Task: estimate the r²SCAN result for defect complex of an oxygen vacancy and an added fluorine atom near the a-SiO2/a-InGaZnO4 heterointerface (model 2) (1.7 Å into the amorphous SiO2 from interface 1) (remark: one site in one model; a nearby site is lower; a lower state of another sort isn't counted; not checked against measurements).
Answer: energy gain on capture of a free F atom (positive if bound), Fermi level at the a-InGaZnO4 conduction band minimum 6.24 eV